compound	system	functional	MBO(C–Si) for the longer additional inter-reactant bond	Hirshfeld partial charge summed over the first reactant's atoms [e]
transition state for the gas-phase silylation reaction W(CH3)6 + Si2H6 → W(SiH3)(CH3)5 + SiH3CH3	reaction path with spin multiplicity 1	ωB97X-D3(BJ)	0.14	0.09